crystal  symmetry  method  net spin moment [Bohr magnetons per atom]
Nb2WCo9  P4/mmm  DFT (r2SCAN)  0.37
Cs2Pt3PaO12  R-3m  DFT (r2SCAN)  0.20
TaFeRuPt  Pmmm  DFT (r2SCAN)  0.68
MgMnPt6  P4/mmm  DFT (r2SCAN)  0.54
YZrAl2  Pmmm  DFT (r2SCAN)  0.00
Sr11In3Ga4  Fm-3m  DFT (r2SCAN)  0.00
ThFe5P3  Pnma  DFT (r2SCAN)  1.33
C16H8Cl3Cu2N4S4Se4  P-1  r2SCAN+rVV10  0.00
AmV2O5  Pmmn  r2SCAN+U  1.12
Ba4AuAsO  Cmcm  r2SCAN+rVV10  0.00
LaFe2Ga8  Pbam  DFT (r2SCAN)  0.00
V2Pd6Pt  C2/m  DFT (r2SCAN)  0.00
Co2Mn3Ti(PO4)6  P1  r2SCAN+U  0.08
YbMn2Ge2  I4/mmm  DFT (r2SCAN)  0.00
La5Co2In  Immm  DFT (r2SCAN)  0.00
Mg30ZnTiO32  P4/mmm  r2SCAN+U  0.03
FeIrAl2  I4/mmm  DFT (r2SCAN)  0.22
Ca2FeSbO6  I4/m  r2SCAN+U  0.00
Yb2FeS4 thiospinel  -  DFT (r2SCAN)  0.86
Cr4InGeN2  P-6m2  DFT (r2SCAN)  0.00
CoNi2Cu  Pmmm  DFT (r2SCAN)  0.80
C4H8CuO6  P-1  r2SCAN+rVV10  0.00
Co2(AsO4)(OH)  Pnnm  r2SCAN+U  0.00
double perovskite NaLaFeWO6  -  r2SCAN+U  0.00
CaMn(PO4)2  C2/m  r2SCAN+U  0.00
PuCoSb  F-43m  DFT (r2SCAN)  1.33
CaMgCoF6  P-31c  r2SCAN+U  0.33
La3ZnIn3  C2/m  DFT (r2SCAN)  0.06
Cu3GeF8  C222  DFT (r2SCAN)  0.08
Cs2OsCl2F4  Fmmm  r2SCAN+rVV10  0.00
CrMnGaC  P6_3mc  DFT (r2SCAN)  0.00
Sc10In3Sb3  P-62m  DFT (r2SCAN)  0.08